First-principles data

| Formula | System | Theory | Remark | Result |
|---|---|---|---|---|
| amorphous In-Zn-O with In:Zn = 1:1 | O atom (bonded to 2 In and 2 Zn; 3.74 Å from the defect) at an O vacancy (charge +2; the missing O was bonded to 3 In; nearest metals In at 1.9 Å, In at 2.1 Å, In at 2.6 Å, Zn at 2.9 Å and Zn at 3.3 Å) | r2SCAN meta-GGA | such values missed their lab check; a learned potential made the glass | quadrupole coupling C_Q of ¹⁷O -1.59 MHz; field-gradient asymmetry η 0.78 |
| am-InGaZnO₄ | O atom (bonded to 2 In and 2 Ga at 1.91 to 2.24 Å), defect-free, quenched sample 2 | LAK on r2SCAN geometries | such values missed their lab check; a learned potential made the glass | quadrupole coupling C_Q of ¹⁷O 1.95 MHz |